First-principles data

1. Ag2 Ge1 S3 in Cmc2₁, gallium replacing germanium: the study of a defect (r2SCAN, along one configuration coordinate) room-temperature width of the acceptor's emission band 0.15 eV
2. Ag2 Ge1 Te4 Zn1 in I4̄, antimony replacing tellurium: the study of a defect (r2SCAN+rVV10, along one configuration coordinate) room-temperature width of the acceptor's emission band 0.15 eV
3. ordered Cd₀.₈₇₅Zn₀.₁₂₅Te in F4̄3m, antimony replacing tellurium: the study of a defect (r2SCAN+rVV10, along one configuration coordinate) room-temperature width of the acceptor's emission band 0.17 eV
4. Cu2 K1 Nb1 Se4 in Ama2, zirconium replacing niobium: the study of a defect (r2SCAN+rVV10, along one configuration coordinate) room-temperature width of the acceptor's emission band 0.17 eV